Computed values

| Compound | Space group | Case | Theory | Remark | Result |
|---|---|---|---|---|---|
| lonsdaleite-type tin | - | - | rSCAN | doubtful | electronic density of states near the Fermi level (within about 0.2 eV) 0.022 states/eV per atom |
| NbSSe | R3m | sheet, 1 layer | DFT-LDA | - | electronic density of states near the Fermi level (within about 0.2 eV) 0.911 states/eV per atom |
| Fe2O3 | R-3c | (0001) surface, 8.9 Å film | DFT (PBE) | doubtful | electronic density of states near the Fermi level (within about 0.2 eV) 0.854 states/eV per atom; DOS spin polarization near EF -77.75 % |
| InGaNSb | P3m1 | - | DFT-LDA | - | electronic density of states near the Fermi level (within about 0.2 eV) 0.213 states/eV per atom |
| A15 tungsten | - | (111) face, 6.9 Å thick layer | DFT (PBEsol) | - | electronic density of states near the Fermi level (within about 0.2 eV) 1.010 states/eV per atom |
| rutile rhodium dioxide | - | (001) face, 9.3 Å thick layer | DFT (PBEsol) | - | electronic density of states near the Fermi level (within about 0.2 eV) 0.746 states/eV per atom |
| Ni₂CoFe₅ | Cmm2 | (010) face, 5.8 Å thick layer | vdW-DF-cx | - | electronic density of states near the Fermi level (within about 0.2 eV) 1.014 states/eV per atom; DOS spin polarization near EF -57.08 %; highest spin moment of any atom 2.979 μ_B |
| pyrite-type palladium diselenide | - | (001) face, 9.3 Å thick layer | DFT (PBEsol) | doubtful | electronic density of states near the Fermi level (within about 0.2 eV) 0.476 states/eV per atom |
| dimolybdenum carbide | Pbcn | (010) face, 6.1 Å thick layer | DFT (PBE) | - | electronic density of states near the Fermi level (within about 0.2 eV) 0.777 states/eV per atom |
| HgBa | Pm3̄m | (110) face, 11.6 Å thick layer | PW91 | - | electronic density of states near the Fermi level (within about 0.2 eV) 0.852 states/eV per atom |
| Cd₃Th | P6₃/mmc | (0001) face, 4.9 Å thick layer | r2SCAN meta-GGA | doubtful | electronic density of states near the Fermi level (within about 0.2 eV) 1.184 states/eV per atom |
| PdCo₂ | P3̄m1 | (112̄0) face, 5.1 Å thick layer | DFT (PBEsol) | - | electronic density of states near the Fermi level (within about 0.2 eV) 1.013 states/eV per atom; DOS spin polarization near EF -73.13 %; highest spin moment of any atom 1.890 μ_B |
| NiCoZrSi₂ | I4̄m2 | - | DFT (PBEsol) | - | electronic density of states near the Fermi level (within about 0.2 eV) 0.706 states/eV per atom; DOS spin polarization near EF 9.85 %; highest spin moment of any atom 0.353 μ_B |
| NiPdFeMn | P4mm | (110) face, 5.7 Å thick layer | DFT (PBEsol) | - | electronic density of states near the Fermi level (within about 0.2 eV) 0.810 states/eV per atom; DOS spin polarization near EF -53.04 %; highest spin moment of any atom 3.951 μ_B |
| rocksalt hafnium carbide | - | - | r2SCAN meta-GGA | - | electronic density of states near the Fermi level (within about 0.2 eV) 0.118 states/eV per atom |
| titanium digermanide | - | (010)-oriented film, with a thickness of about 11 Å | DFT (PBEsol) | - | electronic density of states near the Fermi level (within about 0.2 eV) 0.523 states/eV per atom |